First-principles data

TiIrGe [Pnma] was studied in r²SCAN, where its plasma frequency equals 2.62 eV, its rms Fermi velocity equals 2.26 ×10⁵ m/s, its resistivity times mean free path equals 17.1 ×10⁻¹⁶ Ω m², its lowest plasma frequency equals 2.26 eV, its highest plasma frequency equals 3.12 eV and its resistivity times mean free path along best axis equals 12.8 ×10⁻¹⁶ Ω m².